amorphous SiO2 with 4.1 OH per nm², etch step (*O)Si(OH)3 + HF(g) → *OH + SiF(OH)3(g) (HF breaking the last Si-O back bond; once the site has reacted with 2 H2O), at the Si that starts bonded to O at 1.61, O at 1.61, O at 1.63 and O at 1.65 Å, whose 1.63 Å bond breaks, 1.45 nm² cell by HSE06-D3(BJ)//r2SCAN+rVV10 with a CCSD(T) cluster correction (remark: r2SCAN+rVV10 missed its lab check on barriers; one patch of a glass that a learned potential made; one site of one small amorphous model; the surface is metastable, as it has a lower form) -> reaction barrier measured from the adsorbed initial state 1.67 eV, saddle-point energy relative to the separated-reactant asymptote 1.06 eV, energy barrier for the back reaction from the adsorbed product complex 1.77 eV
amorphous-phase Ga2O3, Ga atom (neighbours O at 1.80, 1.82, 1.83 and 1.87 Å; nearest metal Ga at 2.96 Å; 3.23 Å from the defect) at an O vacancy (charge +1; the missing O was bonded to 3 Ga; nearest metals Ga at 1.5 Å, Ga at 1.8 Å, Ga at 2.3 Å, Ga at 3.2 Å and Ga at 3.3 Å) by HSE06 on r2SCAN geometries (remark: a learned potential made the glass; this form is never the stable one in HSE06) -> local s spin magnetization inside the PAW sphere -0.002 electrons, p contribution to the atom's net spin in its projector augmented-wave (PAW) sphere -0.003 electrons, local d spin magnetization in the PAW sphere 0.000 electrons
CH3NH2(a) → CH3NH(a) + H(a) on the Al-terminated (110) face of Al3Ti by harmonic transition-state theory on optB88-vdW//rev-vdW-DF2 (remark: the same calculation in rev-vdW-DF2 missed its lab check on barriers) -> log10 of the forward rate constant in s⁻¹ at 200 °C 3.0, log10 of the forward rate constant in s⁻¹ at 300 °C 4.8, log10 of the forward rate constant in s⁻¹ at 400 °C 6.1, base-10 logarithm of the per-site reverse rate constant in s⁻¹ at 300 °C and unit coverages 1.3, log10 of the reactive sticking probability at 300 °C -3.0
Zr silicate Zr-O bond cleavage by HCl (Zr(OH)3-OSi(OH)3 cluster, water as solvent), 3 additional explicit water molecules, 1 M preassociated etchant, incoming ligand binds to the metal first by ωB97M-V/C-PCM//B3LYP-D4 (remark: this method missed its lab check; includes the metal's uptake of water; the metal may hold too few waters; forms with a further bridge, which can be much lower, were left out) -> ΔG(separated reactants → reactant complex) at 25 °C -97.3 kJ mol⁻¹, activation free energy from the separated reactants to the first transition state (Zr–Cl bond formation) at 25 °C -50.7 kJ mol⁻¹, free energy of intermediate 1 (bond not yet cleaved, new ligand other than water bound to the metal) at 25 °C with respect to the separated reactants -109.3 kJ mol⁻¹, G(TS2) − G(separated reactants) for H transfer at 25 °C -57.3 kJ mol⁻¹, Gibbs free energy of the second intermediate (bond intact, new non-water ligand on the metal) relative to the separated reactants at 25 °C -66.2 kJ mol⁻¹, Gibbs energy ΔG of the post-reactive complex relative to the reactants at infinite separation (25 °C) -79.2 kJ mol⁻¹
initially bare amorphous HfO2 surface after substitution of 2 F for each of 7.5 O atoms per nm², reaction O(surface) + F2(g) → 2 F(surface) + 1/2 O2(g), 1.20 nm² surface cell by r2SCAN+rVV10 (remark: not checked against measurements; a rebuilt layer, which a real surface needn't reach; one patch of a glass that a learned potential made; the slab may be too thin) -> coverage-averaged reaction energy, 0 → this coverage -5.10 eV
amorphous In-Ga-Zn oxide (In:Ga:Zn = 1:3:6), Zn atom (bonded to 4 O; to 5 O without the defect; 3.91 Å from the defect) at interstitial H (charge -1; as a hydroxyl; nearest metals Zn at 2.4 Å, Zn at 2.4 Å, In at 2.6 Å, Zn at 2.7 Å and Zn at 2.7 Å) by r²SCAN (remark: such values missed their lab check; a learned potential made the glass; metals trap two of the electrons, and in HSE06 such forms are almost never as stable as charge +1) -> ⁶⁷Zn quadrupole coupling constant (C_Q) 18.1 MHz, electric-field-gradient (EFG) asymmetry η 0.73
CH3C adsorbed on Si-terminated Mo5Si3(110) by RPBE//rev-vdW-DF2 (remark: the same calculation in rev-vdW-DF2 missed its lab check) -> E_f (vs. CH4(g), H2(g)) 2.04 eV
SiH3(NiPr2) adsorbed on Ir(111), with a quarter layer of O in fcc hollows (2×2), coverage 0.98 per nm², intact by r2SCAN+rVV10 (remark: at best metastable, as a reacted form is lower in r2SCAN+rVV10) -> shortest H_ads–Ir_surf bond distance 2.17 Å, largest change in carbon-hydrogen bond length on adsorption 0.028 Å, largest change in silicon-hydrogen bond length on adsorption -0.012 Å, largest change in silicon-nitrogen bond length on adsorption 0.010 Å
ligand-exchange pathway from AlH(CH3)2 + SiH2Cl2 to AlH2(CH3) + SiHCl2CH3 in the gas phase by ωB97M-V//ωB97X-D3(BJ) -> κ_Eck at 100 °C for the highest-lying TS 1, κ_Eck at 200 °C for the highest-lying TS 1, κ_Eck at 300 °C for the highest-lying TS 1, κ_Eck at 400 °C for the highest-lying TS 1
wurtzite GaN doped with Zr (6.25% of cation sites), charge-compensated by cation vacancies (2.08% of cation sites), fully relaxed Ga44Zr3N48 supercell, one special quasi-random structure by PBEsol (remark: not checked against measurements) -> longitudinal bulk acoustic wave velocity along the c axis, open circuit 7.50 km/s
the Σ9 (111)/(-1-15)[1-10] asymmetric tilt grain boundary in diamond-cubic C by PBEsol (remark: from thin grains and few k-points, so it can be tenths of an eV off; the two grains' band edges are offset, which narrows the gap; the boundary was relaxed in a higher electronic state) -> energy of the highest occupied state relative to the bulk valence-band top 0.32 eV, lowest empty level relative to the bulk CBM -2.81 eV
InGaZnO4 in a low-density amorphous state at 5.53 g/cm³, O atom (bonded to 1 In, 1 Ga and 2 Zn; 3.47 Å from the defect) at interstitial H (charge +1; as a hydroxyl; nearest metals Ga at 2.3 Å, Zn at 2.6 Å, Zn at 2.7 Å, Ga at 2.9 Å and In at 3.1 Å) by r²SCAN (remark: not checked against measurements; a learned potential made the glass; without the cell's charged background, about 0.2 eV higher per unit of positive charge; with the core hole its sign may differ) -> initial-state contribution to the O 1s binding energy shift from the average over O atoms in the defect-free film 0.55 eV, initial-state O 1s core-level binding energy shift relative to the same atom in the defect-free structure 0.36 eV